DFT results

a-Ga-Zn-O (cation ratio Ga:Zn = 2:1), Zn atom (bonded to 4 O; 3.93 Å from the defect) at an O vacancy (charge 0; the missing O was bonded to 2 Ga and 1 Zn; nearest metals Ga at 1.4 Å, Ga at 1.7 Å, Zn at 2.3 Å, Ga at 3.1 Å and Ga at 3.1 Å)
functional: LAK on r2SCAN geometries
remark: such values missed their lab check; a learned potential made the glass
⁶⁷Zn NMR quadrupolar coupling parameter C_Q: 21.3 MHz

a-In-Zn-O (cation ratio In:Zn = 1:5), Zn atom (neighbours O at 1.93, 1.98, 2.02 and 2.40 Å; nearest metal Zn at 2.98 Å; 2.41 Å from the defect) at interstitial H (charge +1; as a hydroxyl; nearest metals Zn at 2.3 Å, Zn at 2.4 Å, Zn at 2.5 Å, Zn at 2.6 Å and Zn at 3.1 Å)
functional: LAK on r2SCAN geometries
remark: such values missed their lab check; a learned potential made the glass
⁶⁷Zn NMR quadrupolar coupling parameter C_Q: 32.7 MHz
electric field gradient asymmetry parameter: 0.64